Formula & Symmetry & System & Functional & Remark & net spin magnetic moment per cell [Bohr magnetons] & Largest single-site spin moment (m$_{max}$) [Bohr magnetons] \\
\hline
Li$_3$NaCs$_2$As$_2$ & Pm, No. 6 & point defect Sr$_{Na}$, 1/4 substitution & mBEEF & doubtful: the moment doesn't fit the electron count, so bands are partly filled on this k-mesh & 0.750 & 0.043 \\
Li$_2$Cs$_3$Br$_5$ & Cm, No. 8 & point defect Se$_{Br}$ (3-fold site), 1/15 substitution & PBEsol & - & 1 & 0.500 \\